Crystal, System, Method, Remark, Result
amorphous InGaZnO4 (a-InGaZnO4), "O atom (bonded to 2 In, 1 Ga and 1 Zn; 2.79 Å from the defect) at interstitial H (charge +1; as a hydroxyl; nearest metals Zn at 2.2 Å, Zn at 2.4 Å, Zn at 2.7 Å, In at 2.7 Å and In at 2.9 Å)", DFT-r2SCAN, "not checked against measurements; a learned potential made the glass; without the cell's charged background, about 0.2 eV higher per unit of positive charge; with the core hole its sign may differ", initial-state O 1s binding-energy shift (relative to its element's mean in the defect-free film) 0.25 eV; initial-state O 1s binding-energy shift (relative to the same atom without the defect) 0.10 eV
a-In–Ga–Zn–O with cation ratio In:Ga:Zn = 1:4:1, "O atom (bonded to 3 Ga; 2.95 Å from the defect) at interstitial H (charge -1; as H on metal; nearest metals Ga at 1.6 Å, Ga at 2.5 Å, In at 2.7 Å, Ga at 2.9 Å and Ga at 3.4 Å)", DFT-r2SCAN, "not checked against measurements; a learned potential made the glass; usually not the lowest form at this charge; without the cell's charged background, about 0.2 eV higher per unit of positive charge; with the core hole its sign may differ", initial-state O 1s binding-energy shift (relative to its element's mean in the defect-free film) 0.24 eV; initial-state O 1s binding-energy shift (relative to the same atom without the defect) 0.09 eV
a-In–Ga–Zn–O with cation ratio In:Ga:Zn = 2:1:1, "O atom (neighbours Ga at 1.86 Å (which has 4 O), Ga at 1.98 Å (5 O), In at 2.19 Å (6 O)), defect-free, quenched sample 6", DFT-r2SCAN, not checked against measurements; a learned potential made the glass, initial-state O 1s binding-energy shift (relative to its element's mean in the defect-free film) 0.06 eV
amorphous indium zinc oxide with an atomic In:Zn ratio of 1:2, "O atom (neighbours Zn at 2.01 Å (which has 4 O), Zn at 2.03 Å (5 O), In at 2.05 Å (4 O), In at 2.25 Å (4 O); 2.44 Å from the defect) at an O vacancy (charge 0; the missing O was bonded to 4 In; nearest metals In at 1.7 Å, In at 1.8 Å, In at 2.5 Å, Zn at 2.9 Å and In at 2.9 Å)", DFT-r2SCAN, not checked against measurements; a learned potential made the glass; includes a lasting rearrangement of the glass; with the core hole its sign may differ, initial-state O 1s binding-energy shift (relative to its element's mean in the defect-free film) 0.30 eV; initial-state O 1s binding-energy shift (relative to the same atom without the defect) 0.56 eV
amorphous In-Ga-Zn oxide (In:Ga:Zn = 1:1:2), "O atom (bonded to 1 Ga and 2 Zn; 3.51 Å from the defect) at interstitial H (charge -1; as a hydroxyl; nearest metals Zn at 2.5 Å, Zn at 2.5 Å, Zn at 2.6 Å, Ga at 2.7 Å and In at 2.8 Å)", DFT-r2SCAN, "not checked against measurements; a learned potential made the glass; metals trap two of the electrons, and in HSE06 such forms are almost never as stable as charge +1; includes a lasting rearrangement of the glass; without the cell's charged background, about 0.2 eV higher per unit of positive charge; with the core hole its sign may differ", initial-state O 1s binding-energy shift (relative to its element's mean in the defect-free film) -0.56 eV; initial-state O 1s binding-energy shift (relative to the same atom without the defect) -0.06 eV
a-In–Ga–Zn–O with cation ratio In:Ga:Zn = 3:1:2, "O atom (bonded to 4 In; 3.47 Å from the defect) at interstitial H (charge +1; as a hydroxyl; nearest metals Zn at 2.2 Å, Ga at 2.5 Å, In at 2.6 Å, In at 2.9 Å and In at 2.9 Å)", DFT-r2SCAN, "not checked against measurements; a learned potential made the glass; without the cell's charged background, about 0.2 eV higher per unit of positive charge; with the core hole its sign may differ", initial-state O 1s binding-energy shift (relative to its element's mean in the defect-free film) -0.21 eV; initial-state O 1s binding-energy shift (relative to the same atom without the defect) -0.05 eV
amorphous indium zinc oxide with an atomic In:Zn ratio of 1:1, "O atom (bonded to 2 In and 2 Zn; 3.28 Å from the defect) at an O vacancy holding one H (charge -1; as H on metal; the missing O was bonded to 1 In and 3 Zn; nearest metals Zn at 1.8 Å, Zn at 2.1 Å, In at 2.2 Å, Zn at 2.4 Å and Zn at 3.3 Å)", DFT-r2SCAN, "not checked against measurements; a learned potential made the glass; it may ionize in a larger cell; metals trap two of the electrons, and in HSE06 such forms are almost never as stable as charge +1; without the cell's charged background, about 0.2 eV higher per unit of positive charge; with the core hole its sign may differ", initial-state O 1s binding-energy shift (relative to its element's mean in the defect-free film) -0.19 eV; initial-state O 1s binding-energy shift (relative to the same atom without the defect) 0.08 eV
amorphous indium gallium oxide with an atomic In:Ga ratio of 2:1, "O atom (bonded to 1 In and 2 Ga; 2.56 Å from the defect) at interstitial H (charge -1; as a hydroxyl; nearest metals In at 2.5 Å, Ga at 2.5 Å, In at 2.6 Å, In at 2.6 Å and In at 2.9 Å)", DFT-r2SCAN, "not checked against measurements; a learned potential made the glass; it may ionize in a larger cell; metals trap two of the electrons, and in HSE06 such forms are almost never as stable as charge +1; includes a lasting rearrangement of the glass; without the cell's charged background, about 0.2 eV higher per unit of positive charge; with the core hole its sign may differ", initial-state O 1s binding-energy shift (relative to its element's mean in the defect-free film) -0.38 eV; initial-state O 1s binding-energy shift (relative to the same atom without the defect) 0.08 eV